Computed values

Crystal, System, Theory, Remark, Molecular Bader charge [e], Longest intramolecular bond length [Å], Maximum atomic displacement of the glass [Å], Strain energy stored in the glass [eV]
Si4O5N2 glass, "one H2O molecule, transition state, bottleneck of one cell, ring atoms: 8 Si, 3 N and 5 O, center to nearest atom of unperturbed glass: 2.07 Å, shortest contact: 1.73 Å for H–O", r2SCAN+rVV10, "a learned potential made the glass; for the intact gas, which may also react with the glass; a lower path may be missing", -0.04, 0.975, 0.27, 1.15